Simulation summary

With HSE06, we obtain for N_O-H complex near the a-HfO2/a-In3GaZn2O8 interface (0.5 Å into the a-In3GaZn2O8 from interface 1) (remark: one site in one model; shallow levels aren't counted; the passivant doesn't stay bonded at the defect; includes a wider rearrangement of the stack; a more oxidized form may be more stable) a stable charge with the Fermi level at the VBM of amorphous In3GaZn2O8 of 6 e and a stable charge with the Fermi level at the CBM of amorphous In3GaZn2O8 of 0.00 e.